DFT results

| compound | symmetry | functional | result |
|---|---|---|---|
| Mg2Pd3Au4 intermetallic | C2/m | r²SCAN | imaginary part of the interband dielectric function at 0.5 eV 91; imaginary part of the interband dielectric function at 0.75 eV 43; imaginary part of the interband dielectric function at 1 eV 26; imaginary part of the interband dielectric function at 1.25 eV 17; imaginary part of the interband dielectric function at 1.5 eV 14; imaginary part of the interband dielectric function at 2 eV 13 |
| HoCu3Mn4O12 | Im-3 | r²SCAN+U | atomic volume 10 Å³/atom |